First-principles data

## LaSi<sub>3</sub>N<sub>5</sub> (P2<sub>1</sub>2<sub>1</sub>2<sub>1</sub>), (100) slab, outermost layer La (out of La<sub>2</sub>Si<sub>6</sub>), subsurface N (out of 3 N), N, 2 N (out of 3 N), N, LaSi<sub>6</sub> (out of La<sub>2</sub>Si<sub>6</sub>) and N
DFT (r2SCAN) results
outward displacement of the outermost La atoms relative to the slab centre: -0.55 Å

## In<sub>7</sub>AlAs<sub>8</sub> (F-43m)
r2SCAN+rVV10 results
E above hull: 8 meV per atom
cohesive energy (E<sub>coh</sub>): 3.31 eV per atom
mass density: 5.42 g/cc

## RbCON<sub>4</sub>H (P-1), (011) slab, outermost layer N, subsurface N and N
DFT (r2SCAN) results
surface formation energy: 0.1 J/m^2

## Co<sub>1−x</sub>Au<sub>x</sub> (x = 0.508) (Fm-3m), randomly mixed alloy
DFT (r2SCAN) results
cell volume per atom: 15 Å³/atom

## Mg2Si (Fm-3m), Si vacancy, in the growth that favours it most
r2SCAN with HSE06 band edges results
remark: further charges may be stable
E<sub>form</sub> at the VBM (q = +2): 1.05 eV
E<sub>form</sub> at the VBM (q = +1): 1.58 eV
E<sub>form</sub> at the VBM (q = 0): 2.13 eV

## Ca<sub>4</sub>Al<sub>6</sub>O<sub>13</sub> (I-43m), H at an interstitial site
DD-RSH-CAM results
remark: further charges may be stable
(+/-) thermodynamic transition level above the valence band edge: 6.11 eV
(+/-) thermodynamic transition level below the conduction band edge: 1.88 eV

## Zn<sub>3</sub>(AsO<sub>4</sub>)<sub>2</sub> (P2<sub>1</sub>/c), Zn on the As site, under the most favorable growth conditions for the defect
r2SCAN with HSE06 band edges results
E<sub>form</sub> at the VBM (q = +2): 2.62 eV
E<sub>form</sub> at the VBM (q = 0): 5.65 eV
E<sub>form</sub> at the VBM (q = -1): 7.83 eV
E<sub>form</sub> at the VBM (q = -2): 10.41 eV
E<sub>form</sub> at the VBM (q = -3): 13.68 eV

## Ca<sub>6</sub>Sb<sub>2</sub>AsP (P2<sub>1</sub>/c), H at an interstitial site, under the most favorable growth conditions for the defect
r2SCAN+rVV10 with HSE06 band edges results
E<sub>form</sub> at the VBM (q = +1): 0.97 eV
E<sub>form</sub> at the VBM (q = -1): 2.05 eV

## Y<sub>4</sub>Al<sub>4</sub>O<sub>11</sub> (P1)
DFT (r2SCAN) results
E above hull: 82 meV per atom
cohesive energy (E<sub>coh</sub>): 6.72 eV per atom
mass density: 5.23 g/cc

## weberite-type Ag<sub>2</sub>Te<sub>2</sub>O<sub>7</sub>, (110) slab, outermost layer O, subsurface O and 2 O and, on the other side, outermost layer O, subsurface 2 O
DFT (r2SCAN) results
mean surface energy γ: 0.82 J/m^2
average isotropic surface stress (positive = tensile): 2.0 N/m

## Ti3O (P-31c), dilute Sc solute on Ti's site
DFT (r2SCAN) results
E<sub>sol</sub> at the solubility limit: 0.86 eV
solute misfit volume: 4.4 Å³ per solute atom

## Ba<sub>2</sub>SiTe<sub>4</sub> (P2<sub>1</sub>/m), (001) slab, outermost layer Ba, subsurface Te, from the bulk band edges
r2SCAN+rVV10 results
conduction band minimum below the vacuum level: 2.6 eV